DFT results

We ran r²SCAN+rVV10 on the reaction Hf-O + HCl → Hf-Cl + H-O of one molecule with one Hf-O bond in a-HfSiO4 (at one 1.95 Å bond picked for a low product, with the attacked Hf bonded to 6 O, and the leaving O to 2 Hf at an angle of 107° to the bond, in the product) (remark: a learned potential made the glass; other bonds change too; the molecule splits at another bond first; the attacked bond doesn't fully break) and found that its separation between the Hf under attack and the departing O is 2.11 Å, its distance from the molecule-derived Cl to the attacked Hf site is 2.54 Å, its Cl–H distance (Cl from the molecule, H the transferred atom) is 3.90 Å and its interatomic distance between the departing O and the migrating H is 0.97 Å.